Compound  Space group  System  Theory  Remark  Result
amorphous In-Ga-Zn oxide (In:Ga:Zn = 2:3:1)  -  O atom (bonded to 1 In and 2 Ga; 1.50 Å from the defect) at interstitial H (charge -1; as a hydroxyl; nearest metals Ga at 2.3 Å, Ga at 2.4 Å, In at 2.7 Å, In at 2.8 Å and In at 3.0 Å)  r²SCAN  not checked against measurements; a learned potential made the glass; metals trap two of the electrons, and in HSE06 such forms are almost never as stable as charge +1; includes a lasting rearrangement of the glass; without the cell's charged background, about 0.2 eV higher per unit of positive charge; with the core hole its sign may differ  initial-state O 1s core-level binding energy shift relative to the O average in the defect-free film -0.31 eV; initial-state contribution to the O 1s binding energy shift, referenced to the same atom with no defect present 0.47 eV
capacitor at V = 0 (film: wurtzite Al₀.₆₇Sc₀.₃₃N (0001), both electrodes: TiN (111) with Ti termination)  -  8 cation planes thick, ordered alloy with zigzag chains of the rarer cation, rock-salt TiN strained to fit the film, abrupt single-domain model, with 1/3 H added for each outermost cation at its top interface, polarized away from the top interface, at the interface that the polarization points toward  r2SCAN+rVV10  not checked against measurements; the electrode is strained by up to 5.6%  areal number density of film Sc to electrode Ti contacts 25.3 per nm²; shortest Sc(film)–Ti(electrode) distance 2.78 Å; mean interfacial bond length between film Sc and electrode Ti 3.68 Å; areal number density of film Al to electrode Ti contacts 21.7 per nm²; shortest Al(film)–Ti(electrode) distance 3.00 Å; mean interfacial bond length between film Al and electrode Ti 3.02 Å
the reaction CoCp(CO)2(g) + 1/2 CH3CH2OH(g) → Co(s) + CpH(g) + 1/2 CH3CHO(g) + 2 CO(g)  -  -  RPBE//rev-vdW-DF2  this method missed its lab check, putting depositions too far uphill  electronic energy change of the reaction, ΔE 1.87 eV; Gibbs free energy change at 200 °C for gaseous reactants and products each at 1 bar 0.26 eV; Gibbs free energy change at 300 °C for gaseous reactants and products each at 1 bar -0.04 eV; Gibbs free energy change at 400 °C for gaseous reactants and products each at 1 bar -0.33 eV
the reaction Rh(EtCp)* + O* → Rh* + cyclo[C(CH2CH3)(O)CHCHCHCH]* on Rh(211)  -  -  harmonic transition-state theory on optB88-vdW//rev-vdW-DF2  the same calculation in rev-vdW-DF2 missed its lab check on barriers; an adsorbate's ring lies on the surface, and has nearly left its metal; the saddle is only one stage's, and another may be higher; DFT didn't follow the whole path  lg(k_f/s⁻¹) at 200 °C, site-normalised, unit coverages -10.1; lg(k_f/s⁻¹) at 300 °C, site-normalised, unit coverages -6.2; lg(k_f/s⁻¹) at 400 °C, site-normalised, unit coverages -3.5
rutile TiO2  P42/mnm  Os on Ti's site, charge +1, spin 3/2, about D2h symmetry, nucleus: Ti with 6 O at 1.89 to 2.01 Å, 3.02 Å from the atom with the most spin, mean of 2 alike  DD-PBE0 on HSE06 geometries  hardly checked against measurements for such a metal  A_iso(⁴⁷Ti) -3.67 MHz; ⁴⁷Ti anisotropic hyperfine coupling b (A∥ = a + 2b) -0.38 MHz
(0001)-oriented wurtzite AlN between short-circuited (110)-oriented WSi₂ electrodes  -  8 cation planes thick, tetragonal WSi2 strained to fit the film, abrupt single-domain model, polarized from bottom to top, with one N vacancy in the outermost layer at the top interface, one per 75 Å², neutral cell, planes counted from the interface that the polarization points away from  r2SCAN+rVV10  not checked against measurements; an electrode reconstructed  layer-projected DOS at the Fermi energy, cation layer 1 0.0069 per eV per cation; layer-projected DOS at the Fermi energy, cation layer 2 0.00051 per eV per cation; layer-projected DOS at the Fermi energy, cation layer 3 5.3e-05 per eV per cation; layer-projected DOS at the Fermi energy, cation layer 4 2.2e-05 per eV per cation; layer-projected DOS at the Fermi energy, cation layer 5 9.8e-05 per eV per cation; layer-projected DOS at the Fermi energy, cation layer 6 0.0011 per eV per cation
hydroxylated β-Ga2O3(010), with 5.8 terminal OH and 5.8 bridging OH per nm²  -  reaction O-H* + GaBr3 → O-GaBr2* + HBr (first ligand exchange), 1.37 nm² cell  ωB97M-V//r2SCAN+rVV10  r2SCAN+rVV10 missed its lab check on barriers; a lower path may exist; the path ends above the lowest product, and the step's own rise may be far lower; the saddle may be that of another motion  overall barrier height, largest energy difference between any state and a later, higher one, counting desorption 1.21 eV
diamond (Fd-3m) with Sb on 3.12% of the C sites (5.5×10²¹ cm⁻³)  -  periodic array of neutral dopants, at the undoped r2SCAN lattice, no spin-orbit coupling  LAK on r2SCAN geometries  not checked against measurements  valence-band shift ΔE_v relative to the undoped crystal, aligned at the host cores 0.307 eV; fraction of spectral weight preserved at the valence band edge 80 %; VBM weight on Sb 14 %; shift of the conduction band minimum on doping, referenced to the host atomic cores -0.303 eV; spectral weight P_Km(k) of the conduction band edge state 90 %; atom-projected weight of Sb at the conduction band edge E_C 19 %